| crystal | space group | case | theory | remark | result |
|---|---|---|---|---|---|
| HfZrO4 | Pc | interstitial N, polar orthorhombic phase, Hf and Zr in alternate (001) planes, charge +2, spin 1/2, about C1 symmetry, nucleus: Zr with 6 O at 2.06 to 2.25 Å and 1 N at 2.16 Å, 2.16 Å from the atom with the most spin | DD-PBE0 on HSE06 geometries | the isotropic part lacks core polarization | Zr-91 spin-dipolar hyperfine constant A_dip (A∥ = A_iso + 2A_dip) -0.56 MHz |
| Ru | No. 194 | Ti-C pair (Ti on Ru's site and interstitial C), 96-site supercell | PBEsol on rescaled r2SCAN geometries | not checked against measurements; only an order of magnitude, with no vibrational entropy | base-10 logarithm of the mass-action constant for pair formation at 100 °C (dilute solution, concentrations per host atom) 7.4; base-10 logarithm of the mass-action constant for pair formation at 400 °C (dilute solution, concentrations per host atom) 4.4 |
| Gd–Si co-doped polar o-phase ZrO2 (Pca2_1) with Gd on 6.25% and Si on 3.12% of cation sites, compensated by vacancies on 1.56% of O sites | - | stress-free, one quasi-random Zr29Gd2SiO63 cell, single domain, axis 1 the long one and 3 along the polarization as counted from fluorite | HSE | not checked against measurements | elastic stiffness C11 304 GPa; elastic stiffness C22 369 GPa; elastic stiffness C33 376 GPa; elastic stiffness C23 123 GPa; elastic stiffness C13 100 GPa; elastic stiffness C12 118 GPa |
| one Co atom on a substrate-free 1T-PtS2 single layer with an isolated S vacancy in the upper atomic plane of S | - | - | HSE06+rVV10 on r2SCAN+rVV10 geometries | not checked against measurements; assumes that the spin changes freely | top-to-bottom penetration barrier (Eb) from the as-landed adsorbed state 2.25 eV; energy barrier for penetration through the sheet from below, measured from the landing site 1.93 eV |
| Ru substituting for W at the (112)[1-10] symmetric tilt grain boundary in C11b WSi2 | - | one solute atom per 0.82 nm² | GGA-PBEsol | not checked against measurements | change in ideal work of separation per segregant atom, Rice-Wang thermodynamic model, segregant at its most favourable site on either fracture surface (negative if embrittling) -1.07 eV |
| an isolated pair of neutral Ne and As atoms | - | lowest electronic state found, spin-unrestricted | scalar-relativistic r2SCAN | - | total spin squared ⟨S²⟩ at an interatomic distance of 0.45 Å 0.76; total spin squared ⟨S²⟩ at an interatomic distance of 0.5 Å 0.76; total spin squared ⟨S²⟩ at an interatomic distance of 0.6 Å 0.76; total spin squared ⟨S²⟩ at an interatomic distance of 0.7 Å 0.76; total spin squared ⟨S²⟩ at an interatomic distance of 0.8 Å 0.76; total spin squared ⟨S²⟩ at an interatomic distance of 0.9 Å 0.76 |
| the reaction Rh(cyclo[CCHCHCHCH])(C2H4)2* → Rh(C2H4)2* + cyclo[CCHCHCHCH]* on Rh(211) | - | - | harmonic transition-state theory on rev-vdW-DF2 | this method missed its lab check on barriers; a pose with a barely broken bond is lower; no saddle, and the path may rise further | log10 of the reverse reaction rate per site in s⁻¹ at unit coverages and 300 °C 4.8 |
| TiO2(101) (anatase, clean surface) | - | Si atom (in C3H9Si; bonded to 3 C, and to O of the surface) of reacted SiMe3Cl (split into C3H9Si (on O) and Cl (on Ti)), coverage 0.86 per nm² | r2SCAN on r2SCAN+rVV10 geometries | other products may be lower | atoms-in-molecules (AIM) charge on Si in the ground state 2.89 e; final-state Bader charge of Si, including the core-hole charge 2.18 e; Bader electrons gained by the adsorbate upon core-hole creation (overestimates the charge transfer) 0.24 |
| Ti_2 on α-cristobalite SiO2(101) with 4.9 F/nm² | - | lowest heaped or upright form | r2SCAN+rVV10 | - | shortest Ti-Ti bond length in the cluster 1.90 Å; shortest bond length to surface F 2.56 Å; total Bader charge of the cluster 0.27 e; net spin magnetization of the cluster by Hirshfeld partitioning 1.9 μB; cluster adhesion energy referenced to the unrelaxed gas-phase cluster in its supported shape (positive means bound) 0.44 eV |
| clean Si(001)-(2×1) apart from the reaction site | - | reaction SiHCl2* → SiHCl* + Cl* (decomposition of an adsorbed fragment; the group's Cl moves to a surface Si atom that is three or more bonds from its site, and its Si atom bonds to a surface Si atom that is two bonds from its site) at the two atoms of one dimer (Si-SiHCl2 and Si-H), 2.36 nm² cell | transition-state theory on r2SCAN+rVV10 | this method missed its lab check on barriers; a state with two lone dangling bonds may have a lower, spin-polarized form | log10 k (s⁻¹) for barrier crossing from the initial state of the path, 400 °C 7.4; log10 k (s⁻¹) for barrier crossing from the initial state of the path, 600 °C 8.5; log10 k (s⁻¹) for barrier crossing from the initial state of the path, 800 °C 9.2; log10 k (s⁻¹) for barrier crossing from the initial state of the path, 1000 °C 9.7 |
| beta-Si3N4 | P63/m | Ge on N's site, on the N site with 3 Si neighbours at a mean 1.73 Å, net spin 1 μB at charge 0 and 0 μB at charge -1, in a metastable form at charge -1 | r²SCAN | one charge is never the lowest (negative U); such barriers missed their lab check, and real ones can be far lower | classical thermal barrier for electron capture from the 1D configuration-coordinate model, starting charge state 0 0.18 eV; Eb (Marcus), electron capture, q = 0 0.18 eV |
| Pd_3 cluster on the clean AlN(10-10) surface | - | lowest form found, unreacted with the surface | GGA-PBEsol | the same calculation in r2SCAN+rVV10 missed its lab check | per-atom dissociation energy of the supported cluster into isolated adatoms 0.30 eV; energy cost of splitting off one atom as an isolated adatom 0.50 eV; formation energy per metal atom (reference: bulk metal) 1.08 eV; average energy per atom needed to remove all atoms of the cluster from the surface to vacuum as free atoms 3.37 eV |
| amorphous 3:1:2 indium-gallium-zinc oxide | - | Zn atom (bonded to 4 O at 1.90 to 2.05 Å) (the higher in coupling of 2 such), defect-free, quenched sample 4 | HSE06 on r2SCAN geometries | such values missed their lab check; a learned potential made the glass | C_Q(⁶⁷Zn) 25.0 MHz |
| gaseous Ni(tmeda)(acac)2 | - | from the crystal with space group Pc, 2 formula units per primitive cell | r2SCAN on an unrelaxed geometry taken from a crystal | - | energy of the S = 0 state relative to the S = 1 state 176 kJ/mol |
| NH adlayer on Si-terminated C54-TiSi2(111) | - | 1.36 nm² cell | rev-vdW-DF2 | not checked against measurements; the surface itself rearranges; lies above a mixture of thinner and denser layers in rev-vdW-DF2 | mean reaction energy per adsorbate for forming the adlayer from NH3(g) and H2(g), at 8.8 nm⁻² -0.49 eV |
| gas-phase insertion Pt(CH3)2(cod) + SiH2 → Pt(SiH2CH3)(CH3)(cod) | - | cod: 1,5-cyclooctadiene | PW6B95-D3(BJ)//ωB97X-D3(BJ) | the same calculation in ωB97M-V missed its lab check on transition metals' reaction enthalpies | reaction enthalpy ΔHr (298 K) -322.3 kJ/mol |
| gaseous TaH | - | name: tantalum monohydride | ωB97M-V//ωB97X-D3(BJ) | a ground state's spin is unsure | spin multiplicity of the ground state 3 |
| Er-doped tetragonal (P42/nmc) Hf0.5Zr0.5O2 with Er on 6.25% of cation sites and compensating vacancies on 1.56% of O sites | - | clamped to the polar phase's (001) plane at 0% biaxial strain, in its own lowest orientation, one quasi-random Hf15Zr15Er2O63 cell | r²SCAN | not checked against measurements; the tetragonal cell is distorted, and is tetragonal only on average; 4f levels left out | theoretical VBM–CBM gap (counting any defect levels) 4.6 eV |
| amorphous 3:1:1 indium-gallium-zinc oxide | - | O atom (bonded to 3 In and 1 Ga; 2.52 Å from the defect) at interstitial H (charge +1; as a hydroxyl; nearest metals In at 2.5 Å, Ga at 2.6 Å, In at 2.7 Å, In at 2.7 Å and In at 2.8 Å) | r²SCAN | not checked against measurements; a learned potential made the glass; without the cell's charged background, about 0.2 eV higher per unit of positive charge; with the core hole its sign may differ | initial-state O 1s core-level shift (CLS) from the mean O binding energy in the defect-free film 0.47 eV; change in the atom's initial-state O 1s binding energy on introducing the defect 0.13 eV |
| the reaction Al(N(CH3)2)2(EtCp)* → Al(N(CH3)2)2* + (EtCp)* on Al/Ni-terminated NiAl(110) | - | - | optB88-vdW//rev-vdW-DF2 | this method puts whole depositions too far uphill | reaction energy at infinite separation of the adsorbed species 0.27 eV |
| the gas-phase ion-pair formation e⁻ + SiCl2(SH) → SiCl(SH)⁺ + Cl⁻ + e⁻ | - | - | PBE0-D3(BJ)//ωB97X-D3(BJ) | not checked against measurements | thermochemical threshold at 0 K 8.39 eV |
| gas-phase reaction ZrCl3(hmds) → ZrCl3 + hmds | - | hmds: bis(trimethylsilyl)amido | PBE0-D3(BJ) | not checked against measurements | enthalpy of bond dissociation at 298 K 444.1 kJ/mol; entropy of reaction at 298 K and 1 bar 213 J/(mol K) |
| Al2O3 on cation-terminated In0.5Ga0.5As(001) | - | O atom (bonded to 1 Al at 1.82 Å, 1 Ga at 1.91 Å and 1 In at 2.25 Å; 0.8 Å into the amorphous Al2O3 from the interface) in a stack | HSE06 ΔSCF | atoms' shifts narrowly missed their lab check; one small model of the interface; the alloy is an ordered stand-in | ΔEB(O 1s) referenced to the average line position inside the a-Al2O3 layer -0.42 eV |
| W(110) (clean surface) | - | reaction Mo(NtBu)2(NMe2)2 → Mo(NtBu)(NMe2)2* + NtBu* (Mo(NtBu)2(NMe2)2 = bis(tert-butylimido)bis(dimethylamido)molybdenum), 1.48 nm² cell | r2SCAN+rVV10 | this method missed its lab check on barriers; other bonds change too; the saddle covers only part of the step | barrier height measured from the adsorbed state 0.39 eV; transition-state energy relative to the separated reactants -5.18 eV |
| P substituting for Al at the Σ5 (310)[001] symmetric tilt grain boundary in RhAl with the CsCl structure | - | one solute atom per 0.84 nm² | RPBE | not checked against measurements | Rice-Wang change in cleavage work per impurity atom (negative when embrittling), impurity left in place on cleavage -0.62 eV |
| hydroxylated wurtzite ZnO(0001) surface with 5.6 OH per nm² in bridge sites | - | surface Zn atom (bonded to 4 O; 1.3 Å below the adsorbate-free surface's top heavy atom; one of 2 alike) beside reacted HF (split into F (on Zn) and H (on O)), coverage 0.92 per nm² | r2SCAN+rVV10 | the slab has an unscreened polarization field; other products may be lower | shortest Zn–O bond 1.96 Å; longest Zn-O bond distance 2.10 Å |
| MgAl2O4 spinel | - | C_Al center | HSE | - | nearest-neighbor C-O distance (charge state +1) 1.27 Å; carbon displacement from the lattice site in the +1 charge state 1.06 Å; nearest-neighbor C-O distance (charge state 0) 1.38 Å; carbon displacement from the lattice site in the 0 charge state 0.71 Å; nearest-neighbor C-O distance (charge state -1) 1.29 Å; carbon displacement from the lattice site in the -1 charge state 1.45 Å |
| Mg-doped tetragonal (P42/nmc) ZrO2 with Mg on 3.12% of cation sites and compensating vacancies on 1.56% of O sites | - | clamped to the polar phase's (111) plane at +1% biaxial strain, in its own lowest orientation, one quasi-random Zr31MgO63 cell | HSE06 on r2SCAN+rVV10 geometries | the same calculation in r2SCAN+rVV10 missed its lab check | energy relative to the polar o-phase (Pca2_1) film 18.5 meV per formula unit |
| slab model of the tetragonal ZrO2 (001) surface (P42/nmc, free-standing, 2 cation layers) | - | indexed on a 3.6 × 3.6 × 5.2 Å cell, with 2 × (O replaced by 2 F) on each face per 26 Å² cell | PBEsol on r2SCAN+rVV10 geometries | not checked against measurements | parent-crystal ΔE vs. bulk monoclinic (P21/c) 78.7 meV per cation |
| MoCl5 on H-precovered Mo(321) (10.8 H/nm²) | - | 1.11 nm² cell | rev-vdW-DF2 | this method missed its lab check on clean surfaces; the layer rearranges into a higher form than its reference, and a lower one may exist; it may split as it lands; an adsorbed state may be short-lived | adsorption energy difference from the bare surface (positive if weaker) 2.09 eV |
| 2×1-reconstructed Si0.5Ge0.5(100) surface, one Cl per dimer atom | - | etch step (*Ge)(*Si)SiCl2 + HCl(g) → (*Si)SiCl3 + *GeH (HCl breaking the Si-Ge back bond; once the site has reacted with 1 Cl2), 1.22 nm² cell | r2SCAN+rVV10 | this method missed its lab check on barriers; a lower path may exist; includes the strain of a crowded layer; one random arrangement of the alloy; other bonds change too | backward reaction barrier 1.15 eV |
| splitting of the silicon–nitrogen bond of Si(NH2)2-NH in the Si(NH2)2NH(SiH2NH) ring, a molecular model of silicon nitride, through H3O⁺-mediated acid hydrolysis in water | - | 3 further explicit waters, etchant at 1 mol/L, associative path | DLPNO-CCSD(T)/CBS//B3LYP-D4 plus ωB97M-V/SMD solvation | this method missed its lab check; in ωB97M-V/SMD it lies below a neighboring minimum, so is no barrier from that side | G(TS2) − G(separated reactants) for H transfer at 25 °C -3.8 kJ/mol; free energy of the third transition state (2 hydrogen transfers) relative to the isolated reactants at 25 °C -7.0 kJ/mol |